Simulation summary

According to r²SCAN, Cd4S2SeTe (Pmmm, No. 47) has a formation energy of -0.6 eV/atom.
At the GGA-PBEsol level, MgZnSe2 (P63mc, No. 186) (remark: doubtful: it includes the strain energy of another functional's geometry) shows a formation energy of -0.8 eV/atom.
At the GGA-PBEsol level, orthorhombic LiGaS2 shows a formation energy of -1.0 eV/atom.
According to LDA, Co4NiIrCu2 (P2/m, No. 10) has a formation energy of 0.2 eV/atom.
According to GGA-PBEsol, Fe2PtPd3Ni2 (Pmm2, No. 25) has a formation energy of -0.1 eV/atom.
According to GGA-PBE, Zn3SeTe2 (P63mc, No. 186) has a formation energy of -0.5 eV/atom.
At the r²SCAN level, MgZn2O3 (Cmc21, No. 36) (Cmc21-ordered, unlike-pair fraction 33%) (remark: doubtful: it includes the strain energy of another functional's geometry) shows a formation energy of -2.1 eV/atom.
At the vdW-DF-C09 level, PbBiSbTe4 (I-4m2, No. 119) shows a formation energy of -0.1 eV/atom.
At the GGA-PBEsol level, Ta4InAlC2 (P-6m2, No. 187) shows a formation energy of -0.5 eV/atom.
At the r²SCAN level, Na5Sr2Bi3 (I4/mmm, No. 139) shows a formation energy of -0.7 eV/atom.
At the GGA-PBEsol level, BiScO3 (R3m) shows a formation energy of -2.4 eV/atom.
At the r²SCAN level, HfZrTa2O8 (Pmmm, No. 47) shows a formation energy of -3.2 eV/atom.
According to GGA-PBE, Al4SbAs3 (P-43m) has a formation energy of -0.4 eV/atom.
According to PBE+D3(BJ), LuLiH2F2 (R3m, No. 160) has a formation energy of -2.0 eV/atom.
According to vdW-DF, HgSiO3 (C2/m) (remark: doubtful: it includes the strain energy of another functional's geometry) has a formation energy of -1.6 eV/atom.
At the r²SCAN level, AlB3P4 (Imm2) (remark: doubtful: it includes the strain energy of another functional's geometry) shows a formation energy of 0.1 eV/atom.
At the SevenNet-l3i5 (machine-learned potential) level, GaVCGe (R3m) (remark: doubtful: it relaxed to a cell whose proportions differ from the given one's by over 8%) shows a formation energy of 0.4 eV/atom.
According to LDA, TiC (P63mc, No. 186) (remark: doubtful: it includes the strain energy of another functional's geometry) has a formation energy of -0.4 eV/atom. As measured, TiC (Fm-3m) has a formation enthalpy of -184.6 kJ/mol.
According to r²SCAN, Hg2Cd2S3Se (P3m1, No. 156) (remark: doubtful: it includes the strain energy of another functional's geometry) has a formation energy of -0.5 eV/atom.
According to PW91, MgCdZn2Se4 (Cm, No. 8) (remark: doubtful: it includes the strain energy of another functional's geometry) has a formation energy of -0.8 eV/atom.
According to PBE+D3(BJ), Mo2S3Se (P-3m1, No. 164) (P-3m1-ordered, unlike-pair fraction 20%) has a formation energy of -0.9 eV/atom.
At the PBE+D3(BJ) level, In4AsSb3 (P-43m, No. 215) shows a formation energy of -0.1 eV/atom.
At the MACE-MPA-0+D3(BJ) (machine-learned potential) level, MgCd2ZnS4 (Cm, No. 8) shows a formation energy of -0.9 eV/atom.
According to PET-OMat-S (machine-learned potential), TiNbS4 (Cmmm, No. 65) has a formation energy of -1.0 eV/atom.